Calculated properties

According to PET-OMAD-S (machine-learned potential), Y2HfN3 (I4/mmm) has an elastic constant C44 of 137.2 GPa, a Poisson's ratio (Hill average) of 0.213, a longitudinal speed of sound in a polycrystal of 6.874 km/s, a transverse speed of sound in a polycrystal of 4.152 km/s and an elastic Debye temperature of 578.9 K. At the rev-vdW-DF2 level, a (001)-oriented tetragonal CsO2 surface (t_film = 7.1 Å) shows a density of states within about 0.2 eV of the Fermi level of 2.381 states/eV per atom. According to DFT (PBEsol), a (11-20)-oriented slab of MgZn2P2 (~8 Å thick, indexed on the ordered crystal's axes) has an electron affinity of 3.74 eV. According to AM05, a (11-20)-oriented GaBN2 surface (P3m1) (t_film = 7.2 Å) (remark: doubtful: it includes the strain energy of another functional's geometry) has a surface energy of 0.76 J/m². At the DFT (PBEsol) level, a Mo atom occupying a W lattice site (Mo_W) (next to 8 V and 6 W) in TaV2W3 (P4/mmm) (1/12 substitution) shows a density of states within about 0.4 eV of the Fermi level of 0.804 states/eV per atom. At the hybrid DFT (HSE06) level, Cs2Pt2NiSe4 (Fmmm) shows a calculated smallest direct gap of 2.048 eV. According to DFT (PBEsol), neutral interstitial N (N_i) in LaRuPd2Al4 (R-3m) (cell size N_atoms = 32) has a density of states within about 0.4 eV of the Fermi level of 0.385 states/eV per atom. At the DFT (r2SCAN) level, ScAlN2 (P3m1) shows a volume of 12.4 Å³ per atom. According to OFR2, Ta3Mo3C5N (P2) (remark: doubtful: it includes the strain energy of another functional's geometry) has an energy of mixing from TaMoN2 and TaMoC2 in the Pmm2 structure of -44.37 meV/atom. At the DFT (r2SCAN) level, a neutral vacancy on the Ru sublattice (V_Ru) in MgRuAs (P-62m) (cell size N_atoms = 54) shows a density of states within about 0.4 eV of the Fermi level of 0.478 states/eV per atom. According to vdW-DF2, La6SbBiAs4 (C2) (remark: doubtful: it includes the strain energy of another functional's geometry) has an energy of formation of -1.36 eV per atom. According to rVV10, Hf2ZrTiTe8 (C2/m) has a volume of 30.5 Å³ per atom. According to DD-RSH-CAM, Ir incorporated on the Bi sublattice in kawazulite (Bi2Te2Se) (1 of 14 replaced) has a calculated widest gap near the Fermi level of 0.579 eV and a calculated gap between filled and empty levels of 0.579 eV. As measured, undoped Bi2Te2Se (R-3m) has a band gap of 0.29 eV (maximum of Bi2Te3-Bi2Se3 alloy series, near this composition). At the hybrid DFT (HSE06) level, a Ru atom occupying an Ag lattice site (Ru_Ag) in α′-Ag3In (1/24 substitution) (remark: doubtful) shows a substitution energy of 1.15 eV. According to hybrid DFT (HSE06), Pb4S3Se (R-3m) has a calculated widest gap near the Fermi level of 0.838 eV and a calculated gap between filled and empty levels of 0.838 eV. At the DFT (r2SCAN) level, Mg2GaIn3O8 (R3m) shows a hole mass (harmonic mean over directions) of 1.371 m_e and a median energy of the optical transitions of 9.257 eV. At the DFT (r2SCAN) level, a (010)-oriented Ga2AlNAs2 surface (Cm) (t_film = 5.6 Å) shows a calculated smallest direct gap of 1.166 eV. At the MACE-MPA-0+D3(BJ) (machine-learned potential) level, a neutral Ge vacancy in GeSiC2 (R3m) (28-atom cell, from the pure elements) shows a defect formation energy of 3.17 eV. According to PET-OMat-S (machine-learned potential), Au substituting for Ir (4-fold site) in La3Ir4P4 (Immm) (1 in 12) has a substitution energy of 1.40 eV. At the hybrid DFT (HSE06) level, a (110)-oriented Sc3AuIn2 surface (P4/mmm) (t_film = 9.4 Å) (remark: doubtful) shows a density of states within about 0.2 eV of the Fermi level of 0.613 states/eV per atom. According to SOGGA, neutral Hf on the Pt site (Hf_Pt) (site 1 of 2) in HfPt4Se10 (P-3m1) (cell size N_atoms = 45) has a density of states within about 0.4 eV of the Fermi level of 0.245 states/eV per atom. According to DFT-LDA, Cu10Sn5Te14I (P1) (remark: doubtful: the average over energy may be far from the value at the Fermi level itself, and can even change the other way) has a density of states within about 0.4 eV of the Fermi level of 0.290 states/eV per atom. At the SevenNet-l3i5 (machine-learned potential) level, neutral Mg on the Ca site (Mg_Ca) (site 2 of 3) in Ca5Mg (P-6m2) (24-atom host supercell, Mg-rich regime) shows a defect formation energy of -0.36 eV. At the DFT (r2SCAN) level, a neutral vacancy on the Ni sublattice (V_Ni) (next to 3 Ge and 3 Ni) in Sr2Ni4GeSi (P-3m1) (cell size N_atoms = 32) shows a density of states within about 0.4 eV of the Fermi level of 0.560 states/eV per atom.